Simulation summary

1. BaSrMgPd (R3m), (11-20) surface, 11.4 Å film: HSE06 WF 2.68 eV
2. TlCu2BiCl6 (R-3), point defect Pb_Bi, 1/4 substitution: HSE06 computed largest energy gap near the Fermi level 2.814 eV, total spin magnetic moment of the cell 1 μB, largest atomic spin magnetic moment 0.100 μB